Computed values

We ran LDA on a neutral B self-interstitial (B$_\text{i}$) in Zr$_6$BI$_{12}$ (R-3, rhombohedral) (38-atom host supercell) and found that its density of states within about 0.4 eV of the Fermi energy is 0.338 states/eV per atom.